Within rev-vdW-DF2//r2SCAN+rVV10, the reaction NH2(surface) + 1/2 F2(g) → F(surface) + 1/2 N2(g) + H2(g) on AlN(0001) having three Al–NH2 and one Al–NH3 per four top-layer Al atoms, with 3.0 Al–NH2 per nm² then converted to Al–F (surface area of 1.00 nm² per cell) (remark: not checked against measurements; the polar slab has an unscreened field) is found to have a mean reaction energy (from zero up to this coverage) of -3.44 eV. amorphous gallium zinc oxide (Ga:Zn = 1:5 in atomic ratio) with interstitial oxygen (site average, EF at the conduction-band edge, referenced to ½O2) was studied in HSE06 (relaxed in HSE06) (remark: a learned potential made the glass; not checked against measurements, and a related check on crystals missed), where its formation energy (charge 0) equals 0.79 eV, its formation energy (charge -1) equals 0.00 eV and its formation energy (charge -2) equals -1.50 eV. Within PBE0-D3(BJ)//ωB97X-D3(BJ), the gas-phase dissociative electron attachment e⁻ + SiMe3I → SiMe3⁻ + I (remark: not checked against measurements) is found to have a thermochemical threshold energy at 0 K of 2.77 eV. A surface Mo atom (bonded to O and 10 Mo, and to N of the adsorbate; 1.0 Å below the adsorbate-free surface's top heavy atom; one of 2 alike) beside intact adsorbed ZrCp(NMe2)3 on O-covered Mo(110) (0.50 ML, threefold sites, 2×1) (coverage 0.89 × 10¹⁴ cm⁻²) was studied in r2SCAN on r2SCAN+rVV10 geometries (remark: at best metastable, as a reacted form is lower), where its Bader charge of Mo (ground state) equals 0.46 e, its Bader charge of Mo (with the core hole, counting its charge) equals 0.03 e and its range of the initial-state Mo 3d5/2 shifts over the like atoms (highest less lowest) equals 0.10 eV. A freestanding 0.46-nm-thick (111)-oriented thin film of Mo3Al (Pm-3n) (7 atomic layers thick, Al-terminated top and bottom, current in the [10-1] direction at 300 K) was studied in PBEsol on rescaled r2SCAN geometries (remark: not checked against measurements), where its ballistic conductance per width equals 2.55 G₀/nm, its ballistic conductance per cross-sectional area equals 0.428 ×10¹⁵ S/m², its ratio to the bulk's ballistic conductance per area equals 0.882 and its ratio to the bulk's conductivity (at the same constant relaxation time) equals 0.319. electron-impact ion-pair dissociation of gas-phase [LiF]2 into LiF⁺ and LiF⁻ was studied in PBE0-D3(BJ)//ωB97X-D3(BJ) (remark: not checked against measurements), where its thermochemical threshold energy at 0 K equals 13.01 eV. the gas-phase dissociative electron attachment e⁻ + TaCl4(OAc) → TaCl4⁻ + OAc was studied in B2GP-PLYP-D3(BJ)//ωB97X-D3(BJ) (remark: not checked against measurements; a ground state's spin is unsure), where its thermochemical threshold energy at 0 K equals 2.71 eV. The reaction Mo(CO)6 → Mo(CO)5* + CO* at a full inhibitor layer of hexanethiol (bound by HexSH → C6H13S* + ½ H2; 6.1 per nm²), less one molecule per cell, on clean tungsten (110) surface (1.48 nm² slab cell, gas phase at 10 Pa) was studied in transition-state theory on optB88-vdW//r2SCAN+rVV10 (remark: not checked against measurements; a lower path may exist; from a constrained structure, not a true saddle; the reference layer relaxed to a lower form; the top may be a constrained point on the way into the layer; with estimated vibrations), where its Arrhenius activation energy of the reaction from the adsorbed state (250 °C) equals 3.35 eV, its log10 of the rate constant of the reaction from the adsorbed state in s⁻¹ (250 °C) equals -21.9, its log10 of the reverse rate constant in s⁻¹ (250 °C) equals -18.9 and its log10 of the reaction probability per collision (250 °C) equals -33.2. Within rev-vdW-DF2, dissociation of adsorbed SiH3OC(CH3)(CHC(CH3)(O)) into acac* and SiH3* on Rh(211) (acac: acetylacetonate) (remark: this method missed its lab check; the path may rise further; it probably has a faster way to split; only an estimate, as no saddle converged; further bonds break past the saddle) is found to have an energy of the transition state relative to the gas-phase reactant of -2.23 eV. Within r2SCAN+rVV10, SF6 adsorbed on the clean Pt(111) surface (coverage 0.94 × 10¹⁴ cm⁻², molecular state) is found to have a net Bader charge on the adsorbate of -0.04 e and a work function change on adsorption of -0.13 eV. the gas-phase reaction Ru(chd)(CO)2 + SiH3OH → RuH(OSiH3)(chd)(CO)2 (second reactant: a molecular model of a lone silanol, in its smallest model; surface modeled: silica; chd: 1,3-cyclohexadiene) was studied in transition-state theory with Eckart tunneling on ωB97M-V//ωB97X-D3(BJ) (remark: not checked against measurements), where its log10 of the reaction probability per collision (100 °C, high-pressure limit) equals -16.0, its log10 of the reaction probability per collision (200 °C, high-pressure limit) equals -14.0, its log10 of the reaction probability per collision (300 °C, high-pressure limit) equals -12.6 and its log10 of the reaction probability per collision (400 °C, high-pressure limit) equals -11.6. Within r2SCAN, an O atom (bonded to 1 In, 1 Ga and 1 Zn; 1.73 Å from the defect) at interstitial H (charge -1; as a hydroxyl; nearest metals Zn at 2.3 Å, Ga at 2.3 Å, In at 2.6 Å, Ga at 2.7 Å and Ga at 3.2 Å) in amorphous InGaZnO4 (remark: not checked against measurements; a learned potential made the glass; it may ionize in a larger cell; metals trap two of the electrons, and in HSE06 such forms are almost never as stable as charge +1; includes a lasting rearrangement of the glass; without the cell's charged background, about 0.2 eV higher per unit of positive charge; with the core hole its sign may differ) is found to have an initial-state O 1s binding-energy shift (relative to its element's mean in the defect-free film) of -0.19 eV and an initial-state O 1s binding-energy shift (relative to the same atom without the defect) of 0.02 eV.